compound, symmetry, system, theory, remark, result
orthorhombic PtPdSi2, "Pmn2_1, #31", [001]–[100] shear strain: +2.25%, CHGNet 0.3.0 (machine-learned potential), -, energy relative to the unstrained cell 0.436 meV/atom; shear stress 0.401 GPa
tetragonal Rb2FBr, "P4/mbm, #127", under uniaxial strain of +1% in the [100] direction, MACE-MPA-0 (machine-learned potential), -, "energy relative to the unstrained cell 0.271 meV/atom; uniaxial stress, positive in tension 0.267 GPa"
hexagonal TaNbC2, "P-6m2, #187", biaxially strained by -1.2% in the (11-20) plane, PET-OMat-S (machine-learned potential), -, "energy relative to the unstrained cell 6.080 meV/atom; mean in-plane stress, positive in tension -6.946 GPa"
hexagonal AgIn, "P-6m2, #187", biaxially strained by +1.5% in the (0001) plane, r2SCAN+rVV10, doubtful, energy relative to the unstrained cell 3.340 meV/atom
rhombohedral Sc3Al2N5, "R-3m, #166", "under uniaxial strain of -1.5% in the [0001] direction, other dimensions fixed", PET-MAD-S 1.6 (machine-learned potential), -, "energy relative to the unstrained cell 3.664 meV/atom; uniaxial stress, positive in tension -7.905 GPa"
trigonal Cd6S5Se, "P3m1, #156", biaxially strained by -0.8% in the (10-10) plane, optB88-vdW, -, "energy relative to the unstrained cell 0.723 meV/atom; mean in-plane stress, positive in tension -0.543 GPa"
monoclinic BaNCSCl, "P2_1/m, #11", under uniaxial strain of +3% in the [010] direction, PBE, -, "energy relative to the unstrained cell 1.701 meV/atom; uniaxial stress, positive in tension 0.779 GPa"
ScInN2, R-3m, +2.4% biaxial strain in the (0001) plane, PET-OMat-S (machine-learned potential), -, "energy relative to the unstrained cell 17.20 meV/atom; mean in-plane stress, positive in tension 9.079 GPa"
TaVSi4, P2, -1% biaxial strain in the (100) plane, PET-OMAD-S (machine-learned potential), -, "energy relative to the unstrained cell 3.649 meV/atom; mean in-plane stress, positive in tension -4.428 GPa"
trigonal PbSi5C6, "P3m1, #156", biaxially strained by -2.4% in the (0001) plane, PET-OMat-S (machine-learned potential), -, "energy relative to the unstrained cell 19.26 meV/atom; mean in-plane stress, positive in tension -11.64 GPa"
Zr2N2O, P1, -3% uniaxial strain along [001], CHGNet 0.3.0 (machine-learned potential), -, "energy relative to the unstrained cell 3.777 meV/atom; uniaxial stress, positive in tension -3.126 GPa"
Na3As-type Na3Sb, -, "ε_biax = +1.6% in the (0001) plane, all other strains zero", RPBE, -, "energy relative to the unstrained cell 1.536 meV/atom; mean in-plane stress, positive in tension 0.761 GPa"
Cd2Zn2S3Se, P3m1, -1.5% biaxial strain in the (0001) plane, Stillinger-Weber (force field), -, "energy relative to the unstrained cell 4.687 meV/atom; mean in-plane stress, positive in tension -2.196 GPa"
monoclinic PbGeO3, "Cm, #8", "under uniaxial strain of +2% in the [100] direction, other dimensions fixed", PBE, -, "energy relative to the unstrained cell 0.580 meV/atom; uniaxial stress, positive in tension 0.551 GPa"
orthorhombic MoRu3, "Imm2, #44", under uniaxial strain of +0.75% in the [001] direction, PET-OMat-S (machine-learned potential), -, "energy relative to the unstrained cell 0.887 meV/atom; uniaxial stress, positive in tension 2.594 GPa"
rhombohedral Al4GaN5, "R3m, #160", biaxially strained by -1.6% in the (0001) plane, PET-MAD-S 1.6 (machine-learned potential), -, "energy relative to the unstrained cell 8.895 meV/atom; mean in-plane stress, positive in tension -8.499 GPa"
tetragonal ZrHfO4, "P-4m2, #115", "under uniaxial strain of +3.6% in the [110] direction, other dimensions fixed", PBE, -, "energy relative to the unstrained cell 18.91 meV/atom; uniaxial stress, positive in tension 14.89 GPa"
orthorhombic WTiO4, "Cmmm, #65", [100]–[010] shear strain: +3.38%, PET-OMat-S (machine-learned potential), doubtful: it relaxed to a cell whose proportions differ from the given one's by over 8%, energy relative to the unstrained cell 1.624 meV/atom; shear stress 1.308 GPa
cubic BAs, "F-43m, #216", biaxially strained by -1.6% in the (001) plane, PET-OMat-S (machine-learned potential), -, "energy relative to the unstrained cell 7.006 meV/atom; mean in-plane stress, positive in tension -5.055 GPa"
cubic In4SbAs3, "P-43m, #215", [110]–[001] shear strain: +2.25%, PBE, -, energy relative to the unstrained cell 1.304 meV/atom; shear stress 0.633 GPa
Pb2GeSiO8, Cmm2, +1.5% biaxial strain in the (010) plane, PET-MAD-S 1.6 (machine-learned potential), -, "energy relative to the unstrained cell 7.462 meV/atom; mean in-plane stress, positive in tension 7.027 GPa"
monoclinic Sn5Ge5Si6, "Cm, #8", biaxially strained by +0.75% in the (001) plane, PET-OMat-S (machine-learned potential), -, "energy relative to the unstrained cell 0.991 meV/atom; mean in-plane stress, positive in tension 0.799 GPa"
trigonal Bi6Te5Se, "P3m1, #156", "ε_biax = -3% in the (0001) plane, all other strains zero", PET-OMAD-S+D3(BJ) (machine-learned potential), -, "energy relative to the unstrained cell 18.05 meV/atom; mean in-plane stress, positive in tension -3.360 GPa"
monoclinic Fe3CoB4, "Pm, #6", under uniaxial strain of -1.5% in the [010] direction, PET-OMat-S (machine-learned potential), -, "energy relative to the unstrained cell 1.462 meV/atom; uniaxial stress, positive in tension -4.084 GPa"
In3Ga2Al3N8, P3m1, -2.4% uniaxial strain along [11-20], SevenNet-0 (machine-learned potential), -, "energy relative to the unstrained cell 4.896 meV/atom; uniaxial stress, positive in tension -5.122 GPa"
SiGe, Cm, "+3% uniaxial strain along [100], other dimensions held", GFN1-xTB (tight binding), -, "energy relative to the unstrained cell 9.016 meV/atom; uniaxial stress, positive in tension 3.751 GPa"
trigonal CdMn3Te4, "P-3m1, #164", "under uniaxial strain of +3% in the [11-20] direction, other dimensions fixed", SevenNet-0 (machine-learned potential), not the ground state, "energy relative to the unstrained cell 4.086 meV/atom; uniaxial stress, positive in tension 1.687 GPa"
Sn3GeSi2N8, Pm, "+3% biaxial strain in the (001) plane, other dimensions held", MACE-MPA-0 (machine-learned potential), -, "energy relative to the unstrained cell 22.49 meV/atom; mean in-plane stress, positive in tension 8.074 GPa"
Ba3HfSn2O9, P4/mmm, -3% biaxial strain in the (001) plane, r2SCAN, -, "energy relative to the unstrained cell 31.57 meV/atom; mean in-plane stress, positive in tension -12.26 GPa"
monoclinic Hg5Se2Te3, "C2, #5", biaxially strained by -1.5% in the (001) plane, PBE, -, "energy relative to the unstrained cell 2.299 meV/atom; mean in-plane stress, positive in tension -0.725 GPa"
orthorhombic Ba3Ti2SnO9, "Cmmm, #65", biaxially strained by +1.5% in the (010) plane, SevenNet-0 (machine-learned potential), -, "energy relative to the unstrained cell 5.846 meV/atom; mean in-plane stress, positive in tension 4.453 GPa"
zincospiroffite (Zn2Te3O8), -, biaxially strained by +1% in the (001) plane, PBEsol, -, "energy relative to the unstrained cell 0.787 meV/atom; mean in-plane stress, positive in tension 1.038 GPa"